Calculated properties

According to binary-encounter-Bethe (BEB) theory on G0W0 levels//ωB97X-D3(BJ), gaseous 2-C4F6 (name: hexafluoro-2-butyne) (remark: not checked against measurements) has an electron-impact total ionization cross section (TICS) at 15 eV of 0.286 Å², an electron-impact total ionization cross section (TICS) at 20 eV of 1.73 Å², an electron-impact total ionization cross section (TICS) at 30 eV of 5.49 Å², an electron-impact total ionization cross section (TICS) at 50 eV of 9.92 Å², an electron-impact total ionization cross section (TICS) at 70 eV of 11.8 Å² and an electron-impact total ionization cross section (TICS) at 100 eV of 12.7 Å².
According to PBEsol at r2SCAN's lattice, Mg on Si's site next to P on C's site in 4H-SiC (P63mc) (4H polytype, charge 0, Cs but nearly C3v symmetry, local vibrational mode: the highest of 4, mostly of atoms other than the defect's Mg) (remark: may lie within the host's longitudinal optical band) has a harmonic wavenumber of 943 1/cm.